formula, case, functional, remark, ⁶⁷Zn NMR quadrupolar coupling parameter C_Q [MHz]
amorphous InGaZnO4 (cooled at 3 K/ps), "Zn atom (bonded to 4 O; 3.12 Å from the defect) at an O vacancy (charge 0; the missing O was bonded to 1 Ga and 3 Zn; nearest metals Ga at 1.6 Å, Zn at 1.8 Å, Zn at 1.8 Å, Zn at 3.1 Å and Ga at 3.4 Å)", LAK on r2SCAN geometries, such values missed their lab check; a learned potential made the glass, -28.1